Simulation summary

- AlInGa₂O₆ (space group P3₁): hybrid DFT (HSE06) computed bandgap 4.08 eV
- Sr₂MgAu (space group P4/mmm), (110) face, thickness t = 16.1 Å: hybrid DFT (HSE06) computed bandgap 0.00 eV
- Ca₂Cu₂Sn (space group C2/c), (010) face, thickness t = 8.4 Å: DFT-PBEsol computed bandgap 0.00 eV
- BaTiSn₂O₆ (space group P4mm): DD-r²SCANH computed bandgap 2.81 eV
- Rb₂TlFeO₄ (space group I-4): DFT-PBEsol (remark: not the ground state) computed bandgap 0.00 eV
- RbAg₂Cl₃, (010) film, ≈8-Å-thick layer with the outermost Ag substituted by Au, indices in the ordered crystal's lattice basis: hybrid DFT (HSE06) computed bandgap 2.02 eV
- Mg₂LaZn₂ (space group I4/mmm): hybrid DFT (HSE06) computed bandgap 0.00 eV
- ZrTiNb₂Mn₈ (space group P3m1): WC computed bandgap 0.00 eV
- SrGe₂P₂ (space group R-3m), sheet, 1 layer thick: HISS computed bandgap 1.46 eV
- beta-TiCu₄, (001) face, thickness t = 19.2 Å: hybrid DFT (HSE06) computed bandgap 0.00 eV
- Ag₂HgSiSe₄ (space group I-42m), (100) face, thickness t = 14.6 Å: hybrid DFT (HSE06) computed bandgap 1.16 eV
- Zr₂Co₂Al (space group Immm), (010) face, thickness t = 13.0 Å: HISS computed bandgap 0.00 eV
- AgAl₇ (space group R-3m), (11-20) face, thickness t = 4.3 Å: HSEsol computed bandgap 0.00 eV
- Ta2CoAl3 (space group P63/mmc), (10-10) surface, 8.8 Å film: DFT-PBEsol computed bandgap 0.00 eV
- Zr₂PtSi₂Ge (space group Pmn2₁), (100) face, thickness t = 6.0 Å: HSEsol computed bandgap 0.00 eV
- rubidium tetrabromoaurate (RbAuBr₄) (space group P2₁/c), (001) face, thickness t = 13.1 Å: sX-LDA computed bandgap 1.91 eV